Simulation summary

Q: What does HISS give for an O vacancy near the o-Hf0.5Zr0.5O2(100)/a-Al2O3 interface (5.9 Å from interface 1 on the o-Hf0.5Zr0.5O2 side, site with 1 Hf and 2 Zr neighbours) (remark: one site in one model; the same calculation in HSE06 missed its lab check)?
A: The transition level above valence band of orthorhombic Hf0.5Zr0.5O2 (0/-2) is 5.81 eV.